First-principles data

Task: estimate the LAK on r2SCAN geometries result for an O atom (bonded to 2 In and 2 Zn; 2.67 Å from the defect) at an O vacancy holding one H (charge +1; as H on metal; the missing O was bonded to 2 In and 1 Zn; nearest metals Zn at 1.9 Å, In at 2.1 Å, In at 2.3 Å, Ga at 3.2 Å and Ga at 3.3 Å) in InGaZnO4 (amorphous, quench rate = 270 K/ps) (remark: such values missed their lab check; a learned potential made the glass).
Answer: ¹⁷O quadrupole coupling constant (C_Q) 2.93 MHz